DFT results

a mean-field microkinetic model on RPBE//rev-vdW-DF2 (worse than guessing on published processes) predicts that thermal ALD of Ir on Ir(111) from IrH(CO)4, then NH3, then H2 (doses: 10 Pa for 2 s then 100 Pa for 10 s then 100 Pa for 10 s, with 5 s purges) (remark: this model missed its lab check; the model has no sink for the precursor's carbon, so any that stays limits growth; unlimited, CVD-like growth from an endless supply of gas) has a net number of Ir atoms deposited per unit area per cycle at 100 °C of 5.6 atoms/nm², a net number of Ir atoms deposited per unit area per cycle at 200 °C of 2100 atoms/nm², a net number of Ir atoms deposited per unit area per cycle at 300 °C of 120000 atoms/nm² and a net number of Ir atoms deposited per unit area per cycle at 400 °C of 120000 atoms/nm².